We ran HSE06 on r2SCAN geometries on a Ga atom (bonded to 4 O; 2.81 Å from the defect) at interstitial H (charge -1; as H on metal; nearest metals Ga at 1.6 Å, Ga at 2.0 Å, Ga at 2.8 Å, Zn at 3.3 Å and In at 3.4 Å) in InGaZnO₄ in a low-density amorphous state at 4.75 g/cm³ (remark: such values missed their lab check; a learned potential made the glass; usually not the lowest form at this charge) and found that its gallium-71 quadrupolar coupling C_Q is -19.7 MHz.
We ran r2SCAN+rVV10 on an N atom (bonded to H and 2 C) of gaseous pyrrolidine (single molecule in vacuum) and found that its length of the N–H bond is 1.02 Å and its length of the N–C bond is 1.47 Å.
When amorphous solid Ni₅Al₃ (liquid-quenched) is calculated with r2SCAN on PBEsol geometries (remark: a learned potential made the glass), the total DOS per atom at the Fermi energy is 0.58 states/(eV atom) and the energy above the Cmmm crystal is 0.182 eV/atom.
We ran rev-vdW-DF2 on Hf occupying a single Si vacancy 3.1 Å below the δ-Ni₂Si(100) surface with Ni termination (indexed with b < a < c) (remark: this method missed its lab check on pure metals; metastable, as a structure with a displaced host atom lies lower; reference state: metastable, as a structure with a displaced host atom lies lower) and found that its E_segr from a like site at 3.5 Å depth to this site (negative if exothermic) is -0.05 eV.